Calculated properties

an estimate of Eu²⁺'s light (r2SCAN+U ΔSCF and a learned potential's force constants, scaled to measurement) predicts that BaCaSiSeS3 (Pnma) has a predicted 5d → 4f emission energy E_em of Eu²⁺ of 2.47 eV.

an estimate of Eu²⁺'s light (r2SCAN+U ΔSCF and a learned potential's force constants, scaled to measurement) predicts that Ca2SiSe4 (Pnma, no. 62) has a predicted 5d → 4f emission energy E_em of Eu²⁺ of 1.89 eV.

an estimate of Eu²⁺'s light (r2SCAN+U ΔSCF and a learned potential's force constants, scaled to measurement) predicts that α-SrBr2 has a predicted 5d → 4f emission energy E_em of Eu²⁺ of 2.92 eV.

an estimate of Eu²⁺'s light (r2SCAN+U ΔSCF and a learned potential's force constants, scaled to measurement) gives SrSiF6 (P42/mcm, no. 132) a predicted 5d → 4f emission energy E_em of Eu²⁺ of 3.42 eV.

an estimate of Eu²⁺'s light (r2SCAN+U ΔSCF and a learned potential's force constants, scaled to measurement) gives Rb6Sr3P4S16 (I-4c2, no. 120) a predicted 5d → 4f emission energy E_em of Eu²⁺ of 2.10 eV.

an estimate of Eu²⁺'s light (r2SCAN+U ΔSCF and a learned potential's force constants, scaled to measurement) gives BaBr2 (Pbca, no. 61) a predicted 5d → 4f emission energy E_em of Eu²⁺ of 3.09 eV.

an estimate of Eu²⁺'s light (r2SCAN+U ΔSCF and a learned potential's force constants, scaled to measurement) gives Sr3PO4N (C2/m, no. 12) a predicted 5d → 4f emission energy E_em of Eu²⁺ of 2.02 eV.

an estimate of Eu²⁺'s light (r2SCAN+U ΔSCF and a learned potential's force constants, scaled to measurement) gives Sr2BeBr6 (C2, no. 5) a predicted 5d → 4f emission energy E_em of Eu²⁺ of 3.00 eV.